{"compound": "AgAl5Cu", "space_group": "P-6m2", "method": "PBE", "electronic density of states near the Fermi level (within about 0.4 eV) [states/eV per atom]": 0.329}
{"compound": "L12 Pt3Zn", "space_group": "Pm-3m, no. 221", "system": "cell parameters taken from NiPt3", "method": "AM05", "electronic density of states near the Fermi level (within about 0.4 eV) [states/eV per atom]": 0.762}
{"compound": "V3WO8", "space_group": "Cmmm, no. 65", "method": "PBE", "electronic density of states near the Fermi level (within about 0.4 eV) [states/eV per atom]": 0.462, "spin polarization near the Fermi level [%]": 76.77}
{"compound": "RhPtCo3Al10", "space_group": "Pm", "system": "+2.25% biaxial strain in the (001) plane, other dimensions held", "method": "PBEsol", "electronic density of states near the Fermi level (within about 0.4 eV) [states/eV per atom]": 0.443, "ΔE vs. the undeformed cell [meV/atom]": 13.81, "average in-plane normal stress (+ tensile, − compressive) [GPa]": 5.976}
{"compound": "SrAsNO2", "space_group": "I4/mcm, no. 140", "system": "cell parameters taken from SrSbNO2", "method": "r2SCAN", "remark": "doubtful", "electronic density of states near the Fermi level (within about 0.4 eV) [states/eV per atom]": 0.389}
{"compound": "Co2SiO4", "space_group": "Fd-3m, no. 227", "system": "non-spin-polarized", "method": "PBEsol", "electronic density of states near the Fermi level (within about 0.4 eV) [states/eV per atom]": 0.946, "E − E(FM start) [meV per Co atom]": 746.0}
{"compound": "Mo4S3Te5", "space_group": "Pm, no. 6", "system": "ε_biax = -1.5% in the (001) plane", "method": "vdW-DF-cx", "electronic density of states near the Fermi level (within about 0.4 eV) [states/eV per atom]": 0.387}
{"compound": "NbWMo2S8", "space_group": "Pmm2", "system": "-1% uniaxial strain along [010]", "method": "rev-vdW-DF2", "electronic density of states near the Fermi level (within about 0.4 eV) [states/eV per atom]": 0.242, "ΔE vs. the undeformed cell [meV/atom]": 0.505, "uniaxial tensile stress (negative in compression) [GPa]": -0.641}
{"compound": "V2ZrHfS8", "space_group": "P2/m, no. 10", "system": "shear strain of +6.75% between the [010] and [100] directions", "method": "PBE+D3(BJ)", "electronic density of states near the Fermi level (within about 0.4 eV) [states/eV per atom]": 0.490, "spin polarization near the Fermi level [%]": 67.33, "maximum atom-resolved spin moment [μB]": 1.062, "ΔE vs. the undeformed cell [meV/atom]": 14.71, "shear stress [GPa]": 3.711}
{"compound": "YSc2N3", "space_group": "C2/m, no. 12", "method": "PBE", "electronic density of states near the Fermi level (within about 0.4 eV) [states/eV per atom]": 0.037}
{"compound": "Re3WSe2Te6", "space_group": "P3m1, no. 156", "method": "WC", "electronic density of states near the Fermi level (within about 0.4 eV) [states/eV per atom]": 0.657, "spin polarization near the Fermi level [%]": 7.27}
{"compound": "WTe2", "system": "2D slab", "method": "PBE", "electronic density of states near the Fermi level (within about 0.4 eV) [states/eV per atom]": 0.221}
{"compound": "V4Mn3MgO12", "space_group": "Im-3, no. 204", "method": "PBE", "electronic density of states near the Fermi level (within about 0.4 eV) [states/eV per atom]": 0.438, "spin polarization near the Fermi level [%]": 71.62, "maximum atom-resolved spin moment [μB]": 3.947}
{"compound": "VS", "space_group": "Cmcm", "method": "PBE", "electronic density of states near the Fermi level (within about 0.4 eV) [states/eV per atom]": 0.749}
{"compound": "PbGeSi", "space_group": "P3m1, no. 156", "system": "cell parameters taken from SnGeSi", "method": "RPBE", "electronic density of states near the Fermi level (within about 0.4 eV) [states/eV per atom]": 0.180}
{"compound": "PbSi5C3Ge3", "space_group": "P3m1", "system": "at 16 GPa", "method": "rev-vdW-DF2", "remark": "doubtful", "electronic density of states near the Fermi level (within about 0.4 eV) [states/eV per atom]": 0.257}
{"compound": "Zr2HfN3", "space_group": "Cm, no. 8", "system": "-1.2% [001] uniaxial strain", "method": "r2SCAN", "electronic density of states near the Fermi level (within about 0.4 eV) [states/eV per atom]": 0.241, "ΔE vs. the undeformed cell [meV/atom]": 2.001, "uniaxial tensile stress (negative in compression) [GPa]": -4.403}
{"compound": "Sn2SiGe3", "space_group": "Cm, no. 8", "system": "ε = +1.5% along [010], all other strain components zero", "method": "MS2", "electronic density of states near the Fermi level (within about 0.4 eV) [states/eV per atom]": 0.083}
{"compound": "CrZr10Sb5", "space_group": "I422, no. 97", "system": "+2% [110] uniaxial strain", "method": "revPBE", "electronic density of states near the Fermi level (within about 0.4 eV) [states/eV per atom]": 0.883, "ΔE vs. the undeformed cell [meV/atom]": 4.878, "uniaxial tensile stress (negative in compression) [GPa]": 3.452}
{"compound": "SnHf3Se2Te6", "space_group": "P3m1", "method": "rev-vdW-DF2", "electronic density of states near the Fermi level (within about 0.4 eV) [states/eV per atom]": 0.497}
{"compound": "Au4In2Pd3Sb3", "space_group": "P3m1", "method": "r2SCAN", "electronic density of states near the Fermi level (within about 0.4 eV) [states/eV per atom]": 0.418}
{"compound": "NbWTi2O8", "space_group": "P2/m", "system": "+2% biaxial strain in the (010) plane", "method": "PBE", "electronic density of states near the Fermi level (within about 0.4 eV) [states/eV per atom]": 0.490, "ΔE vs. the undeformed cell [meV/atom]": 9.580, "average in-plane normal stress (+ tensile, − compressive) [GPa]": 7.204}
{"compound": "La3In4Cl", "space_group": "I4/mcm", "system": "-4.5% biaxial strain in the (100) plane", "method": "PBEsol", "electronic density of states near the Fermi level (within about 0.4 eV) [states/eV per atom]": 0.432, "ΔE vs. the undeformed cell [meV/atom]": 52.16, "average in-plane normal stress (+ tensile, − compressive) [GPa]": -7.264}
{"compound": "VNb3Se4Te4", "space_group": "P3m1, no. 156", "method": "PBE", "remark": "doubtful", "electronic density of states near the Fermi level (within about 0.4 eV) [states/eV per atom]": 0.698, "spin polarization near the Fermi level [%]": -3.43}